Calculated properties

K2MgSe2 [Ibam, orthorhombic], start: r²SCAN by GW (G₀W₀@r2SCAN) → computed energy band gap 4.47 eV
Ti7V8BO28 [P1] by r2SCAN+U → shear modulus 57 GPa, elastic modulus (E) 151 GPa
ZnBeGe2N4 [I-4, tetragonal] by r2SCAN → shear modulus 124 GPa, elastic modulus (E) 308 GPa
KAuTe [P63/mmc, hexagonal] by r2SCAN → theoretical density 6.42 g/cm3, energy above the convex hull of competing phases -49 meV/atom, cohesive energy E_c 2.95 eV per atom